Calculated properties

the gas-phase reaction WCl6 + SiH4 → WHCl5 + SiH3Cl was studied in PBE0-D3(BJ) (remark: not checked against measurements), where its enthalpy of reaction at 298 K equals -1.6 kJ/mol and its entropy of reaction at 298 K and 1 bar equals 49 J/(mol K).